Simulation summary

With HSE06 on r²SCAN geometries, we obtain for the 72 Ga atoms in amorphous Ga2O3 (defect-free, quenched sample 7) (remark: such values missed their lab check; a learned potential made the glass) an overall mean magnitude of the ⁷¹Ga NMR quadrupolar coupling C_Q of 17.2 MHz, a mean absolute value of C_Q (eQV_zz/h) for ⁷¹Ga in the 37 GaO4 units of 17.2 MHz, a mean absolute value of C_Q (eQV_zz/h) for ⁷¹Ga in the 29 GaO5 units of 17.3 MHz and a mean absolute value of C_Q (eQV_zz/h) for ⁷¹Ga in the 6 GaO6 units of 16.1 MHz.
With HSE06 on r²SCAN geometries, we obtain for the 18 Ga atoms in amorphous In-Ga oxide (In:Ga = 3:1) (defect-free, quenched sample 5) (remark: such values missed their lab check; a learned potential made the glass) an overall mean magnitude of the ⁷¹Ga NMR quadrupolar coupling C_Q of 15.0 MHz, a mean absolute value of C_Q (eQV_zz/h) for ⁷¹Ga in the 9 GaO4 units of 17.1 MHz and a mean absolute value of C_Q (eQV_zz/h) for ⁷¹Ga in the 7 GaO5 units of 13.2 MHz.
Calculations on the 6 Ga atoms in amorphous mixed oxide of indium, gallium and zinc in the atomic proportions 5:1:6 (melt-quench model no. 6, without defects) with r2SCAN meta-GGA (remark: such values missed their lab check; a learned potential made the glass) yield an overall mean magnitude of the ⁷¹Ga NMR quadrupolar coupling C_Q of 17.0 MHz and a mean absolute value of C_Q (eQV_zz/h) for ⁷¹Ga in the 5 GaO4 units of 17.0 MHz.
With r2SCAN meta-GGA, we obtain for the 60 Ga atoms in a-GaZnO (Ga:Zn = 5:1) (melt-quench model no. 6, without defects) (remark: such values missed their lab check; a learned potential made the glass) an overall mean magnitude of the ⁷¹Ga NMR quadrupolar coupling C_Q of 15.5 MHz, a mean absolute value of C_Q (eQV_zz/h) for ⁷¹Ga in the 43 GaO4 units of 16.4 MHz, a mean absolute value of C_Q (eQV_zz/h) for ⁷¹Ga in the 14 GaO5 units of 12.0 MHz and a mean absolute value of C_Q (eQV_zz/h) for ⁷¹Ga in the 3 GaO6 units of 19.4 MHz.